RPBE gives Ru (Fm-3m) (uniaxial tension along [111] superimposed on a constant hydrostatic tensile stress of 2 GPa, other stress components relaxed, stress and strain relative to the hydrostatic state) (remark: not checked against measurements; in r2SCAN an instability sets in before the peak) an ideal tensile strength (first peak of the true stress) of 44.3 GPa and an engineering tensile strain at the peak stress of 17.5 %.